tetragonal AgZnGa6 (space group P4/mmm) | r2SCAN meta-GGA | V/N 17.2 A^3/atom
monoclinic Sr2BaCaMg2P2As2 (space group Cm) | DFT (PBEsol) | V/N 27.2 A^3/atom